HSE06+rVV10 on r2SCAN+rVV10 geometries run on single Cs adatom on freestanding single-layer h-BN with an B-centred tetravacancy (central B and its three neighbours removed) (remark: not checked against measurements) finished: barrier to pass through the sheet from where it lands = 6.52 eV
B2GP-PLYP-D3(BJ)//ωB97X-D3(BJ) run on Br-loss channel forming LaBr⁻ in DEA to gaseous LaBr₂ (remark: not checked against measurements; spin-contaminated) finished: thermochemical threshold energy at 0 K = 3.74 eV
LAK on r2SCAN geometries run on underdense amorphous InGaZnO₄ of density 5.24 g/cm³, O atom (bonded to 1 In and 3 Zn; 3.60 Å from the defect) at an O vacancy (charge +2; the missing O was bonded to 2 In and 2 Zn; nearest metals Zn at 2.3 Å, Zn at 3.1 Å, In at 3.1 Å and In at 3.2 Å) (remark: such values missed their lab check; a learned potential made the glass) finished: quadrupole coupling C_Q of ¹⁷O = -4.24 MHz
r2SCAN meta-GGA run on an O vacancy near the interface of amorphous Al2O3 on amorphous InGaZnO4, 0.4 Å into the amorphous Al2O3 from interface 2, at a site bonded to 2 Al + 2 In (remark: one site in one model; includes a wider rearrangement of the stack; not converged with the cell's size; an unsure charge correction; a lower structure may be missing; the same calculation in HSE06 missed its lab check) finished: effective correlation energy U (charge +1) = -1.34 eV
LAK on r2SCAN geometries run on amorphous InGaZnO_x (In/Ga/Zn molar ratio 2/1/1), H atom (of a hydroxyl; nearest O at 0.969 and 2.32 Å; its O has Zn at 2.03 Å (which has 4 O), In at 2.21 Å (5 O), In at 2.38 Å (7 O)) at an O vacancy holding two H (charge +2; as one H on metal and a hydroxyl; the missing O was bonded to 3 In and 1 Zn; nearest metals Zn at 1.8 Å, In at 2.1 Å, In at 2.4 Å, In at 2.4 Å and Ga at 3.8 Å) (remark: such values missed their lab check, which had only other elements; a learned potential made the glass) finished: quadrupole coupling C_Q of ²H = 0.291 MHz, field-gradient asymmetry η = 0.03
transition-state theory on rev-vdW-DF2//r2SCAN+rVV10 run on bare C54 TiSi₂(001) surface, RuO4 adsorbed, 1.57 nm² cell (remark: not checked against measurements; includes a rearrangement of the surface; the adsorbed molecule has a nearly broken bond; the slab has a lower form) finished: Arrhenius activation energy of molecular desorption (250 °C) = 6.53 eV, log10 of the rate constant of molecular desorption in s⁻¹ (150 °C) = -60.1, log10 of the rate constant of molecular desorption in s⁻¹ (250 °C) = -45.2, log10 of the rate constant of molecular desorption in s⁻¹ (350 °C) = -35.1, log10 of the rate constant of molecular desorption in s⁻¹ (450 °C) = -27.9
binary-encounter-Bethe (BEB) theory on Hartree-Fock orbitals with an ωB97M-V threshold run on gaseous WO2Me2, name: dimethyldioxotungsten (remark: not checked against measurements; Hartree-Fock's electronic state may differ from DFT's) finished: electron-impact ionization rate coefficient (Maxwellian electrons, kT = 2 eV) = 1.1e-16 m³/s, electron-impact ionization rate coefficient (Maxwellian electrons, kT = 3 eV) = 1.3e-15 m³/s, electron-impact ionization rate coefficient (Maxwellian electrons, kT = 5 eV) = 1.1e-14 m³/s, electron-impact ionization rate coefficient (Maxwellian electrons, kT = 10 eV) = 6.9e-14 m³/s
PBE0-D3(BJ)//ωB97X-D3(BJ) run on gas-phase electron-impact dissociative ionization OsCl₃ + e⁻ → Cl⁺ + OsCl₂ + 2e⁻ (remark: not checked against measurements) finished: thermochemical threshold energy at 0 K = 16.22 eV